GGA-PBEsol run on NbVO5 (space group Cm), Sn substituting for Nb, 1 in 4 (remark: doubtful) finished: cell spin magnetic moment = 0.334 Bohr magnetons, largest local magnetic moment (spin contribution) = 0.050 Bohr magnetons
r2SCAN+rVV10 run on perovskite KNiF₃ (space group Pm-3m), neutral F vacancy, supercell size: 40 atoms finished: cell spin magnetic moment = 1 Bohr magnetons, largest local magnetic moment (spin contribution) = 1.674 Bohr magnetons
LDA run on ordered Mg₀.₂₅Zn₀.₇₅O (space group P3m1), neutral Zn vacancy (site 2 of 3), supercell size: 32 atoms (remark: doubtful: the moment doesn't fit the electron count, so bands are partly filled on this k-mesh) finished: cell spin magnetic moment = 1.75 Bohr magnetons, largest local magnetic moment (spin contribution) = 0.310 Bohr magnetons
GGA-PBEsol run on Zn6S3SeTe2 (space group Pmm2), neutral H interstitial, 24-atom cell (remark: doubtful: the moment doesn't fit the electron count, so bands are partly filled on this k-mesh) finished: cell spin magnetic moment = 0.875 Bohr magnetons, largest local magnetic moment (spin contribution) = 0.156 Bohr magnetons
GGA-PBEsol run on ordered Sn₀.₅Si₀.₅C (space group P3m1), neutral C vacancy (site 1 of 6), supercell size: 36 atoms (remark: doubtful: the moment doesn't fit the electron count, so bands are partly filled on this k-mesh) finished: cell spin magnetic moment = 1.629 Bohr magnetons, largest local magnetic moment (spin contribution) = 0.155 Bohr magnetons
LDA run on Pb₂Sc₂Se₅ (space group P-3m1), I on the Se site (next to 3 Sc), substituted fraction x = 1/20 (remark: doubtful) finished: cell spin magnetic moment = 0.000 Bohr magnetons, largest local magnetic moment (spin contribution) = 0.000 Bohr magnetons
GGA-PBEsol run on Ge2SiN4 (space group Cc), neutral Ge vacancy (site 1 of 2), 28-atom cell finished: cell spin magnetic moment = 4.001 Bohr magnetons
GGA-PBEsol run on NaH₂AlCO₅ (space group Imma), neutral F interstitial, supercell size: 40 atoms finished: cell spin magnetic moment = 1 Bohr magnetons, largest local magnetic moment (spin contribution) = 0.284 Bohr magnetons